When an extra Cl atom in amorphous TiSi (in one cell, at the highest saddle of the easiest endless path, with nearby atoms Ti 2.18, Ti 2.24, Ti 2.35 Å away, without zero-point energy) is calculated with PBEsol on rescaled r²SCAN geometries (remark: not checked against measurements; one hop may have a higher saddle; for H in metallic glasses such barriers are mostly above the measured ones; a learned potential made the glass), the permeability activation energy EΦ per atom referenced to Cl2(g) is 2.36 eV.